Calculated properties

With r²SCAN, we obtain for HgZnSnTe4 (space group I-4, #82) (temperature: 600, carriers: electrons, doping: 19) a thermoelectric power factor (PF) anisotropy ratio, best/worst axis, with electron doping optimised for the best axis (AMSET, T = 600 K) of 6.5, a maximum figure of merit zT under electron doping at 600 K using an assumed lattice thermal conductivity of 0.65, a CBM deformation potential E_def of 1.3 eV and an optical dielectric constant (AMSET input) of 10.4.